Calculated properties

Calculations on GaIn$_4$N$_5$(110) [Cmc2$_1$, orthorhombic] with r2SCAN yield an E$_{surf}$ of 1.58 J/m².
With r2SCAN, we obtain for the (10-12) surface of Ta3CoB5 [R32] (no spin) an E$_{surf}$ of 2.96 J/m².